First-principles data

## C4H8N3O4As (P1), at 2 GPa
r2SCAN+D3(BJ) results
remark: doubtful
hole mass (harmonic mean over directions): 4.417 m_e

## Mg2 O6 Sb1 Y1 (R3), fixed Mg2YBiO6 cell
DFT-LDA results
remark: doubtful
hole mass (harmonic mean over directions): 3.147 m_e

## nickel oxide (NiO) (R-3m)
GGA-PBEsol results
hole mass (harmonic mean over directions): 0.920 m_e
largest spin moment on one atom: 1.289 μB
experiment: ordered moment = 1.8 μB (NaCl type, rhombohedrally distorted, for Ni); NiO (rocksalt, Fm-3m): hole mass = 6 m_e

## Lu1 N2 O1 Ta1 (P21/c), fixed LaTaN2O cell
GGA-PBEsol results
remark: doubtful
hole mass (harmonic mean over directions): 1.158 m_e

## 21H-SiC (P3m1), +1% biaxial strain in the (0001) plane
GFN1-xTB (tight binding) results
hole mass (harmonic mean over directions): 0.854 m_e
experiment: unstrained SiC (4H, P63mc): hole mass = 1 m_e (density-of-states)

## Ba6 O8 Ti1 (Fm-3m)
GGA-PBEsol results
hole mass (harmonic mean over directions): 0.985 m_e
shear modulus (Hill average): 43.27 GPa
Young's modulus (Hill average): 110.9 GPa
elastic constant C12: 52.88 GPa
elastic constant C44: 40.63 GPa

## Ir1 Rb1 S2 (P-3m1)
r2SCAN+D3(BJ) results
hole mass (harmonic mean over directions): 0.938 m_e

## Cs1 Fr1 Na1 Sb1 (P-3m1)
r2SCAN meta-GGA results
remark: doubtful
hole mass (harmonic mean over directions): 2.522 m_e

## C16H14IN3S2 (P1)
PBEsol+D3 results
remark: doubtful
hole mass (harmonic mean over directions): 7.833 m_e

## MgGa2Se4 (P-42m)
GGA-PBEsol results
remark: doubtful
hole mass (harmonic mean over directions): 0.805 m_e

## C4H4GaI3N2 (P-1), biaxial ε_∥ = -1.2%, (010) plane
r2SCAN+D4 results
remark: doubtful
hole mass (harmonic mean over directions): 1.992 m_e

## RbKLiAs (P21/m)
r2SCAN meta-GGA results
remark: doubtful
hole mass (harmonic mean over directions): 4.222 m_e

## magnesium sesquicarbide (Mg2C3) (Pnnm), at a pressure of 6 GPa
mTASK results
hole mass (harmonic mean over directions): 1.180 m_e
median energy of the optical transitions: 6.102 eV

## antimony trisulfide (Sb2S3) (R-3c), at a pressure of 1.5 GPa
GLLB-SC results
hole mass (harmonic mean over directions): 0.757 m_e

## Cd3 S4 Se4 Zn5 (P3m1), at a pressure of 6 GPa
GGA-PBEsol results
hole mass (harmonic mean over directions): 0.354 m_e

## C18H14O2Se2 (P-1), +1.5% equibiaxial strain in (010), other strain components zero
HSE06+D3(BJ) results
remark: doubtful
hole mass (harmonic mean over directions): 1.605 m_e

## C5H3I2N (Fmm2), at a pressure of 1 GPa
AK13 results
hole mass (harmonic mean over directions): 1.326 m_e

## F6 Sr1 Zn2 (C2/m)
r2SCAN meta-GGA results
remark: doubtful
hole mass (harmonic mean over directions): 5.410 m_e

## ScGeBiTe4, sheet, +1% biaxial strain in its plane
GGA-PBEsol results
hole mass (harmonic mean over directions): 0.467 m_e
energy relative to the unstrained cell: 1.316 meV/atom
mean in-plane stress, positive in tension: 1.032 N/m

## Cu2 Lu1 O2 Sc1 Se2 (P4mm), uniaxial [110] strain of -4.5%
r2SCAN meta-GGA results
hole mass (harmonic mean over directions): 0.575 m_e
median energy of the optical transitions: 5.601 eV
energy relative to the unstrained cell: 15.80 meV/atom
uniaxial stress, positive in tension: -7.463 GPa

## Ga2 N3 Sc1 (Amm2), fixed ScAl2N3 cell
r2SCAN meta-GGA results
hole mass (harmonic mean over directions): 0.415 m_e

## CH8N4O4S (P-1), at 1 GPa
r2SCAN+rVV10 results
remark: doubtful
hole mass (harmonic mean over directions): 5.759 m_e

## As1 Be1 P1 Sn1 (Cc)
r2SCAN meta-GGA results
hole mass (harmonic mean over directions): 0.214 m_e
shear modulus (Hill average): 50.77 GPa
Young's modulus (Hill average): 123.8 GPa
Poisson's ratio (Hill average): 0.219
longitudinal speed of sound in a polycrystal: 5.527 km/s

## Bi1 K1 Se1 Te1 (R3m)
DFT-LDA results
remark: doubtful
hole mass (harmonic mean over directions): 1.327 m_e

## ordered Hf0.25Zr0.75O2 (P-4m2)
r2SCAN meta-GGA results
remark: doubtful
hole mass (harmonic mean over directions): 1.553 m_e

## Cs6OSe2 (P-3m1), at 0.5 GPa
GGA-PBEsol results
remark: doubtful
hole mass (harmonic mean over directions): 1.280 m_e

## C7H3AtN4 (P21), at a pressure of 1.5 GPa
r2SCAN+D3(BJ) results
hole mass (harmonic mean over directions): 1.060 m_e

## Ag1 Ga2 Na1 Se4 (I-42m)
GGA-PBEsol results
remark: doubtful
hole mass (harmonic mean over directions): 0.745 m_e

## Ba1 Bi1 Na1 O6 Ti1 (F-43m), biaxial ε_∥ = -0.5%, (001) plane
BLYP results
remark: doubtful
hole mass (harmonic mean over directions): 1.370 m_e

## Br6 Li2 Pt1 (Fm-3m)
r2SCAN meta-GGA results
remark: doubtful
hole mass (harmonic mean over directions): 1.024 m_e

## lutetium oxybromide (LuOBr) (Pmmn)
r2SCAN+D3(BJ) results
remark: doubtful
hole mass (harmonic mean over directions): 1.686 m_e

## C10H5Cl2NO2 (P-1), at 2 GPa
rVV10 results
remark: doubtful: two programs disagree under rVV10
hole mass (harmonic mean over directions): 4.242 m_e